## AgAu₃Ca₂ (space group Fmmm)
DFT-PBEsol results
density of states within about 0.4 eV of the Fermi energy: 0.350 states/eV per atom

## FeIr4Al3 (space group P4/mmm)
DFT (r2SCAN) results
density of states within about 0.4 eV of the Fermi energy: 0.476 states/eV per atom
spin polarization around the Fermi energy: -42.04 %
maximum site-projected spin moment: 3.446 μ_B